First-principles data

Compound, Symmetry, Case, Functional, Result
Cd5Sn3Se8 (cadmium tin selenide), No. 166, -, HSE06 hybrid DFT, electronic density of states near the Fermi level (within about 0.4 eV) 0.120 states/eV per atom
Si2GeC, C2/m, -, r2SCAN meta-GGA, electronic density of states near the Fermi level (within about 0.4 eV) 0.097 states/eV per atom; maximum phonon frequency at Γ (simulation cell) 739.6 cm^-1; mixing enthalpy with respect to C2/m SiGe and C2/m SiC 110.5 meV atom⁻¹
intermetallic Nb4Pd, No. 69, -, DFT (PBEsol), electronic density of states near the Fermi level (within about 0.4 eV) 1.003 states/eV per atom
TiMo3Se2Te6, No. 156, [1-100] axis strained uniaxially by +1%, LAK, electronic density of states near the Fermi level (within about 0.4 eV) 0.224 states/eV per atom
In3Au3AlAs7, R3m, -, r2SCAN meta-GGA, electronic density of states near the Fermi level (within about 0.4 eV) 0.439 states/eV per atom
intermetallic CaRh2Sn2, No. 69, -, r2SCAN+rVV10, electronic density of states near the Fermi level (within about 0.4 eV) 0.404 states/eV per atom
TiTaNbC3, Imm2, -, r2SCAN meta-GGA, electronic density of states near the Fermi level (within about 0.4 eV) 0.303 states/eV per atom
In2Ni2BiSb, P-4m2, -, HSE06 hybrid DFT, electronic density of states near the Fermi level (within about 0.4 eV) 0.349 states/eV per atom; maximum phonon frequency at Γ (simulation cell) 176.4 cm^-1; mixing enthalpy with respect to F-43m InNiSb and F-43m InNiBi 3.310 meV atom⁻¹
intermetallic SrMg2AuAg, No. 42, -, DFT (PBEsol), electronic density of states near the Fermi level (within about 0.4 eV) 0.504 states/eV per atom; maximum phonon frequency at Γ (simulation cell) 276.6 cm^-1
LiGeAs, No. 160, -, r2SCAN meta-GGA, electronic density of states near the Fermi level (within about 0.4 eV) 0.066 states/eV per atom; maximum phonon frequency at Γ (simulation cell) 281.5 cm^-1
intermetallic Ca3LaAl8, No. 156, -, DFT-LDA, electronic density of states near the Fermi level (within about 0.4 eV) 0.535 states/eV per atom
Hf4GeC3, No. 221, -, WC, electronic density of states near the Fermi level (within about 0.4 eV) 0.168 states/eV per atom